Computed values

[r2SCAN+rVV10] TlAuHfTe3 in P21/m: mean Bader basin volume (Tl) = 30.0 Å³, mean Bader basin volume (Au) = 23.3 Å³, mean Bader basin volume (Hf) = 14.7 Å³, mean Bader basin volume (Te) = 35.6 Å³
[r2SCAN+rVV10] C20H36N6NiS2 in P-1, #2: mean Bader basin volume (N) = 13.7 Å³, mean Bader basin volume (H) = 5.8 Å³, mean Bader basin volume (Ni) = 14.1 Å³, mean Bader basin volume (C) = 8.5 Å³, mean Bader basin volume (S) = 33.1 Å³
[r2SCAN+U] CsPuBr2Cl6 in P-1: mean Bader basin volume (Cs) = 39.0 Å³, mean Bader basin volume (Pu) = 16.7 Å³, mean Bader basin volume (Br) = 37.0 Å³, mean Bader basin volume (Cl) = 34.4 Å³
[DFT-r2SCAN] Sr6Si2O in P2_1/c, #14: mean Bader basin volume (Sr) = 23.5 Å³, mean Bader basin volume (Si) = 55.1 Å³, mean Bader basin volume (O) = 18.2 Å³
[r2SCAN+rVV10] C12H7BrN2O2S in P-1: mean Bader basin volume (C) = 9.3 Å³, mean Bader basin volume (H) = 6.3 Å³, mean Bader basin volume (O) = 18.6 Å³, mean Bader basin volume (N) = 14.1 Å³, mean Bader basin volume (S) = 23.5 Å³, mean Bader basin volume (Br) = 34.2 Å³
[r2SCAN+rVV10] platinum ditelluride in Cmcm, #63: mean Bader basin volume (Pt) = 21.7 Å³, mean Bader basin volume (Te) = 26.3 Å³
[r2SCAN+U] Rb2Nb6VCl18 in R-3: mean Bader basin volume (Rb) = 27.3 Å³, mean Bader basin volume (Nb) = 13.8 Å³, mean Bader basin volume (V) = 12.3 Å³, mean Bader basin volume (Cl) = 26.6 Å³
[r2SCAN+rVV10] vanadium disulfide in P-6m2, #187: mean Bader basin volume (V) = 8.8 Å³, mean Bader basin volume (S) = 24.4 Å³
[DFT-r2SCAN] CsSF5 in P2_1/m, #11: mean Bader basin volume (Cs) = 36.2 Å³, mean Bader basin volume (S) = 10.9 Å³, mean Bader basin volume (F) = 15.6 Å³
[DFT-r2SCAN] MgAuF6 in R-3, #148: mean Bader basin volume (Mg) = 4.6 Å³, mean Bader basin volume (Au) = 12.9 Å³, mean Bader basin volume (F) = 14.0 Å³
[DFT-r2SCAN] ScMgZnAl in Pmmm, #47: mean Bader basin volume (Sc) = 12.5 Å³, mean Bader basin volume (Mg) = 6.7 Å³, mean Bader basin volume (Zn) = 25.9 Å³, mean Bader basin volume (Al) = 28.4 Å³
[r2SCAN+rVV10] rhenium pentafluoride in C2/c, #15: mean Bader basin volume (Re) = 10.1 Å³, mean Bader basin volume (F) = 13.6 Å³
[DFT-r2SCAN] Ti2Rh3Zn in P-3m1, #164: mean Bader basin volume (Ti) = 9.1 Å³, mean Bader basin volume (Rh) = 18.4 Å³, mean Bader basin volume (Zn) = 11.5 Å³
[DFT-r2SCAN] La2Cu7Al12 in P-3, #147: mean Bader basin volume (La) = 21.6 Å³, mean Bader basin volume (Cu) = 24.7 Å³, mean Bader basin volume (Al) = 11.0 Å³
[DFT-r2SCAN] ThOs2 in Fd-3m: mean Bader basin volume (Th) = 19.4 Å³, mean Bader basin volume (Os) = 18.8 Å³
[DFT-r2SCAN] Hf3VMn8 in P3m1, #156: mean Bader basin volume (Hf) = 15.5 Å³, mean Bader basin volume (V) = 14.0 Å³, mean Bader basin volume (Mn) = 15.6 Å³
[r2SCAN+rVV10] Sr3InBi3 in Pnma: mean Bader basin volume (Sr) = 22.0 Å³, mean Bader basin volume (In) = 28.1 Å³, mean Bader basin volume (Bi) = 53.0 Å³
[r2SCAN+rVV10] SrIr4Bi12 in Im-3, #204: mean Bader basin volume (Sr) = 21.1 Å³, mean Bader basin volume (Ir) = 23.7 Å³, mean Bader basin volume (Bi) = 29.2 Å³
[DFT-r2SCAN] Sc2Ir2Ga3Ge in Cm, #8: mean Bader basin volume (Sc) = 11.1 Å³, mean Bader basin volume (Ir) = 23.6 Å³, mean Bader basin volume (Ga) = 15.5 Å³, mean Bader basin volume (Ge) = 17.2 Å³
[r2SCAN+rVV10] C10H6Br2Cl2CuF2N2 in P21/c: mean Bader basin volume (F) = 15.9 Å³
[r2SCAN+rVV10] C8H9F2N3O4 in P2_1, #4: mean Bader basin volume (C) = 6.1 Å³, mean Bader basin volume (H) = 5.0 Å³, mean Bader basin volume (O) = 16.1 Å³, mean Bader basin volume (N) = 12.2 Å³, mean Bader basin volume (F) = 14.5 Å³
[DFT-r2SCAN] CeRhGe in Pnma, #62: mean Bader basin volume (Ce) = 20.1 Å³, mean Bader basin volume (Rh) = 20.0 Å³, mean Bader basin volume (Ge) = 18.4 Å³
[r2SCAN+rVV10] C8H8S4 in P2_1/c, #14: mean Bader basin volume (C) = 10.0 Å³, mean Bader basin volume (H) = 6.7 Å³, mean Bader basin volume (S) = 25.1 Å³
[r2SCAN+rVV10] Rb2YPuS4 in P2/m, #10: mean Bader basin volume (Rb) = 27.4 Å³, mean Bader basin volume (Y) = 14.8 Å³, mean Bader basin volume (Pu) = 20.7 Å³, mean Bader basin volume (S) = 32.8 Å³